Computed values

Measurements on AgI (zincblende, F-43m) find a Debye temperature of 134 K. Measurements on AgI (β, wurtzite, P63mc) find a zone-centre LO phonon of 124 cm⁻¹ (single crystal, A1). When silver iodide-IV is calculated with r2SCAN+rVV10, the highest phonon frequency is 139 cm-1, the highest longitudinal phonon frequency at gamma is 135 cm-1, the mean phonon frequency is 72 cm-1, the Debye temperature of the mean phonon frequency is 139 K, the widest phonon gap is 0 cm-1 and the zero point energy is 13.4 meV/atom.
We ran DFT-r2SCAN on orthorhombic F11 Hf2 Y1 (space group Ibam, No. 72) and found that its highest phonon frequency is 679 cm-1, its mean phonon frequency is 278 cm-1, its Debye temperature of the mean phonon frequency is 534 K, its widest phonon gap is 50 cm-1, its zero point energy is 51.8 meV/atom and its isochoric specific heat at 298 K is 0.448 J/(g K).
When cubic tantalum monoxide (space group Pm-3m, No. 221) is calculated with DFT-r2SCAN (remark: may be too low, without LO-TO splitting), the highest phonon frequency is 643 cm-1.
We ran r2SCAN+U on tetragonal F6 Mg1 Mn1 V1 (space group P4_2nm, No. 102) and found that its highest phonon frequency is 557 cm-1, its highest longitudinal phonon frequency at gamma is 557 cm-1, its mean phonon frequency is 284 cm-1, its Debye temperature of the mean phonon frequency is 546 K, its widest phonon gap is 0 cm-1 and its zero point energy is 52.9 meV/atom.
We ran r2SCAN+rVV10 on orthorhombic Cd1 Cs1 Te3 Y1 (space group Cmcm, No. 63) and found that its highest phonon frequency is 188 cm-1, its highest longitudinal phonon frequency at gamma is 188 cm-1, its mean phonon frequency is 94 cm-1, its Debye temperature of the mean phonon frequency is 180 K, its widest phonon gap is 0 cm-1 and its zero point energy is 17.4 meV/atom.
When tetragonal N4 Sr1 W1 Zn2 (space group I-42m, No. 121) is calculated with DFT-r2SCAN, the highest phonon frequency is 906 cm-1, the mean phonon frequency is 337 cm-1, the Debye temperature of the mean phonon frequency is 646 K, the widest phonon gap is 152 cm-1, the zero point energy is 62.7 meV/atom and the isochoric specific heat at 298 K is 0.340 J/(g K).
When KPaAs2 (space group R-3m) is calculated with r2SCAN+rVV10, the highest phonon frequency is 222 cm-1, the highest longitudinal phonon frequency at gamma is 222 cm-1, the mean phonon frequency is 129 cm-1, the Debye temperature of the mean phonon frequency is 248 K, the widest phonon gap is 0 cm-1 and the zero point energy is 24.0 meV/atom.
We ran r2SCAN+U on CoIn2O4 (space group Fd-3m) and found that its highest phonon frequency is 598 cm-1, its mean phonon frequency is 322 cm-1, its Debye temperature of the mean phonon frequency is 618 K, its widest phonon gap is 26 cm-1, its zero point energy is 59.9 meV/atom and its isochoric specific heat at 298 K is 0.397 J/(g K).
When tetragonal Ba5 Pt1 Se4 (space group I4/mmm, No. 139) is calculated with r2SCAN+rVV10, the highest phonon frequency is 170 cm-1, the highest longitudinal phonon frequency at gamma is 170 cm-1, the mean phonon frequency is 93 cm-1, the Debye temperature of the mean phonon frequency is 178 K, the widest phonon gap is 0 cm-1 and the zero point energy is 17.2 meV/atom.
We ran DFT-r2SCAN on tetragonal Ag2 Ga1 In1 S4 (space group I-4, No. 82) and found that its highest phonon frequency is 368 cm-1, its highest longitudinal phonon frequency at gamma is 368 cm-1, its mean phonon frequency is 182 cm-1, its Debye temperature of the mean phonon frequency is 350 K, its widest phonon gap is 36 cm-1 and its zero point energy is 33.9 meV/atom.
We ran r2SCAN+rVV10 on orthorhombic rubidium sulfide (space group Pnma, No. 62) and found that its highest phonon frequency is 229 cm-1, its highest longitudinal phonon frequency at gamma is 229 cm-1, its mean phonon frequency is 99 cm-1, its Debye temperature of the mean phonon frequency is 190 K, its widest phonon gap is 22 cm-1 and its zero point energy is 18.4 meV/atom.